Simulation summary

KInHf2Se6 in Amm2 was studied in GGA-PBEsol, where its mean density of states in a window of roughly ±0.2 eV centred on E_F equals 0.221 states/eV per atom.

Cu2NBr in P3m1 was studied in GGA-PBE, where its mean density of states in a window of roughly ±0.2 eV centred on E_F equals 1.023 states/eV per atom, its average Fermi velocity equals 2.102 10⁵ m/s, its DOS spin polarization near E_F equals -28.11 % and its largest on-site spin moment equals 0.204 μB.

B2 ScRu in Pm-3m was studied in rSCAN, where its mean density of states in a window of roughly ±0.2 eV centred on E_F equals 0.782 states/eV per atom and its average Fermi velocity equals 5.943 10⁵ m/s.

Within r2SCAN+D3(BJ), PtTe in R-3m is found to have a mean density of states in a window of roughly ±0.2 eV centred on E_F of 0.440 states/eV per atom and an average Fermi velocity of 8.416 10⁵ m/s.

NiMo in Pm-3m (on the lattice of NiFe) was studied in vdW-DF-cx, where its mean density of states in a window of roughly ±0.2 eV centred on E_F equals 1.280 states/eV per atom, its average Fermi velocity equals 3.932 10⁵ m/s and its largest on-site spin moment equals 0.000 μB.

Within PBE+D3(BJ), Fe4STe3 in I4mm (at 6 GPa) is found to have a mean density of states in a window of roughly ±0.2 eV centred on E_F of 0.659 states/eV per atom, a DOS spin polarization near E_F of 6.00 % and a largest on-site spin moment of 1.828 μB.

CoNiGeSi in Pmmm (at 12 GPa) was studied in GGA-PBE, where its mean density of states in a window of roughly ±0.2 eV centred on E_F equals 0.543 states/eV per atom and its average Fermi velocity equals 4.755 10⁵ m/s.

Na2V2O3S3 in R3m was studied in GGA-PBE (remark: doubtful), where its mean density of states in a window of roughly ±0.2 eV centred on E_F equals 0.345 states/eV per atom.

OsNBr in P-6m2 was studied in GGA-PBE, where its mean density of states in a window of roughly ±0.2 eV centred on E_F equals 0.854 states/eV per atom.

KNi2Se2 in I4/mmm (+1.6% biaxial strain in the (001) plane) was studied in GGA-PBE, where its mean density of states in a window of roughly ±0.2 eV centred on E_F equals 1.193 states/eV per atom, its energy relative to the unstrained structure equals 1.736 meV/atom and its average in-plane stress (tensile positive) equals 0.855 GPa.

Within optB88-vdW, MgY4ScRh2 in R-3m is found to have a mean density of states in a window of roughly ±0.2 eV centred on E_F of 0.931 states/eV per atom.

Within GGA-PBEsol, ruthenium aluminide in P-6m2 (on the lattice of CoAl) is found to have a mean density of states in a window of roughly ±0.2 eV centred on E_F of 0.479 states/eV per atom and an average Fermi velocity of 6.662 10⁵ m/s.

Within r²SCAN, RbP3C5 in Amm2 is found to have a mean density of states in a window of roughly ±0.2 eV centred on E_F of 0.089 states/eV per atom.

Within DFT-LDA, titanium trialuminide in I4/mmm (on the lattice of ZrAl3) is found to have a mean density of states in a window of roughly ±0.2 eV centred on E_F of 0.379 states/eV per atom.

Within r²SCAN, CuZnPI in Pmm2 (at 1 GPa) is found to have a mean density of states in a window of roughly ±0.2 eV centred on E_F of 0.345 states/eV per atom and an average Fermi velocity of 4.629 10⁵ m/s.

Au4PO4I in C2/m was studied in GGA-PBEsol, where its mean density of states in a window of roughly ±0.2 eV centred on E_F equals 0.489 states/eV per atom.